First-principles data

crystal	symmetry	system	theory	result	measured
Al3 O6 Ti1	R3	-	GGA-PBEsol	volume 9.1 Å³/atom	-
Sb₂Te₃ (antimony(III) telluride)	Immm	-	GGA-PBEsol	lattice constant a 4.303 Å; lattice constant b 6.238 Å; lattice constant c 22.79 Å; density 6.799 g/cm³; mean distance to the nearest neighbour 3.068 Å; shortest distance between two atoms 3.026 Å	Sb2Te3 (rhombohedral, R-3m): density 6.52 g/cm³ (298 K)
Si8 Ta1 Ti3	Cm	Zr_Ti (site 1 of 2), 1 in 6	GGA-PBEsol	density of states within about 0.4 eV of the Fermi level 0.339 states/eV per atom	-
defect chalcopyrite Hg₂SnSe₄	I-4	-	GGA-PBE	lattice constant a 5.929 Å; lattice constant c 11.98 Å	a = 5.777 Å (thiogallate (defect chalcopyrite))